{"formula": "CdMnSe2", "sg": "Pm", "case": "(100) in-plane biaxial strain of +3%", "xc": "r²SCAN", "cell parameter a [angstrom]": 7.171, "lattice parameter b [angstrom]": 4.386, "unit-cell parameter c [angstrom]": 7.565, "crystal density [g/cm³]": 4.844, "mean nearest-neighbor separation [angstrom]": 2.586, "distance from cadmium to the closest atom in its first coordination shell [angstrom]": 2.651}
{"formula": "SnSi5", "sg": "P3m1", "case": "keeping the GeSi5 lattice", "xc": "PBEsol", "electronic density of states near the Fermi level (within about 0.2 eV) [states/eV per atom]": 0.116, "isotropic shear modulus μ (Hill approximation) [GPa]": 41.74, "Young's modulus E in the Hill approximation [GPa]": 111.1, "elastic stiffness coefficient c11 [GPa]": 164.6, "elastic stiffness coefficient c12 [GPa]": 90.91, "elastic stiffness coefficient c13 [GPa]": 69.40}
{"formula": "Sn3GeSSe2Te", "case": "two-dimensional structure, keeping the Pb3GeSSe2Te lattice", "xc": "HSE06", "computed lowest direct bandgap [eV]": 1.414}
{"formula": "BaSrNb2O6", "sg": "P4/mmm", "case": "at 3 GPa", "xc": "PBE", "electronic density of states near the Fermi level (within about 0.2 eV) [states/eV per atom]": 0.254}